{"compound": "gaseous NiF(dmamp)", "system": "name: (1-dimethylamino-2-methyl-2-propoxo)fluoronickel", "method": "ωB97X-D3(BJ)", "nickel–fluorine distance [Å]": 1.783, "nickel–oxygen distance [Å]": 1.783, "nickel–nitrogen distance [Å]": 2.058, "F-Ni-N bond angle [°]": 102, "F-Ni-O bond angle [°]": 168, "N-Ni-O bond angle [°]": 90}
{"compound": "gaseous NiFCl⁻", "system": "doublet, anion of: chlorofluoronickel", "method": "ωB97X-D3(BJ)", "nickel–fluorine distance [Å]": 1.819, "nickel–chlorine distance [Å]": 2.150, "Cl-Ni-F bond angle [°]": 180}